DFT results

Within HSE06, Li2CuRh3S6 (space group R-3) is found to have a highest zone-centre vibration of the computed cell of 365.9 cm⁻¹.

ordered Hf1.5Ti1.5In (space group C222) was studied in r²SCAN, where its highest zone-centre vibration of the computed cell equals 244.6 cm⁻¹ and its energy of mixing from Ti3In and Hf3In in the I4/mmm structure equals 23.19 meV/atom.

Within r2SCAN+D3(BJ)-ATM, ZrSnO4 (space group Cmmm) is found to have a highest zone-centre vibration of the computed cell of 770.7 cm⁻¹.

Li2SOH2 (space group Pmn21) was studied in r²SCAN (remark: doubtful: two programs disagree under PBEsol), where its highest zone-centre vibration of the computed cell equals 3728 cm⁻¹.